With HSE06+D3(BJ), we obtain for rhombohedral SiSbSe3 in R-3, rhombohedral a calculated band-gap energy of 0.8 eV.
With PBEsol, we obtain for Sr2IrCd in Cm (+1.5% biaxial strain in the (001) plane) a calculated band-gap energy of 0.0 eV.
Calculations on cubic AgScIrPt in F-43m, cubic with HSE06 yield a calculated band-gap energy of 0.0 eV.
Calculations on antiperovskite Sc3InN in Pm-3m, cubic with r2SCAN yield a calculated band-gap energy of 0.0 eV.
With HSEsol, we obtain for Al3As2Sb in I-4m2 (at 4 GPa) a calculated band-gap energy of 1.6 eV.
With mTASK, we obtain for Mg2PbSiP4 in I-4 a calculated band-gap energy of 1.6 eV.
Calculations on Cu2Ga2STe3 in C2 (+1% biaxial strain in the (001) plane) with LDA yield a calculated band-gap energy of 0.2 eV.
With HSE06, we obtain for Ba3PtO4 in I4/mmm a calculated band-gap energy of 3.0 eV.
Calculations on rhombohedral Al5P2As2Sb in R3m, rhombohedral with r2SCAN yield a calculated band-gap energy of 0.6 eV.
Calculations on tetragonal Y4NiCu3 in P4/mmm, tetragonal with HSE06 yield a calculated band-gap energy of 0.0 eV.
Calculations on wolframite-type ScTaO4 in P2/c, monoclinic (-2% uniaxial strain along [010]) with GW (G0W0 from HSE06) yield a calculated band-gap energy of 6.5 eV.
Calculations on CoNiAgCu in Pmm2 with optB88-vdW yield a calculated band-gap energy of 0.0 eV.